{"compound": "amorphous HfO₂ surface with OH at an areal density of 6.7 nm⁻²", "system": "surface Hf atom (bonded to 6 O, and to O of the adsorbate; 3.3 Å below the adsorbate-free surface's top heavy atom) beside intact adsorbed tBuOH, surface coverage 0.84 nm⁻²", "method": "r²SCAN ΔSCF on r²SCAN+rVV10 geometries", "remark": "its lab check passed, but had no case like this; one small patch, and a learned potential made the glass; less sure for a transition metal in a compound", "core-level Hf 4f7/2 binding-energy shift (relative to the substrate's own line) [eV]": 0.29, "initial-state part of the Hf 4f7/2 shift (relative to the substrate's own line) [eV]": 0.20, "final-state (screening) part of the Hf 4f7/2 shift (relative to the substrate's own line) [eV]": 0.09}